Simulation summary

Q: What does r²SCAN+rVV10 give for Fd-3m LaMg2(111) on Immm Nb3B4(001)?
A: The work of separation is 2.80 J/m², the shortest distance across is 2.83 Å and the contact potential is -0.933 eV.

Q: What does r²SCAN+rVV10 give for hexagonal BN(0001) covered by cubic PdCu₃(111) (remark: this method failed a lab check: work of separation)?
A: The work of separation is 0.531 J/m².

Q: What does r²SCAN+rVV10 with HSE06 band edges give for a vertical ZrNI/PbI₂ heterostructure of monolayers (remark: this method failed a lab check: barrier for holes)?
A: The hole barrier from the lower sheet into the upper is -1.42 eV.

Task: estimate the r²SCAN with HSE06 band edges result for Ru2Si on InP(001) (remark: this method failed a lab check: a barrier's change between two contacts on one III–V crystal; this method failed a lab check: a barrier's change between two nitrides or other such compounds on Si or Ge).
Answer: electron barrier 0.393 eV and hole barrier 0.943 eV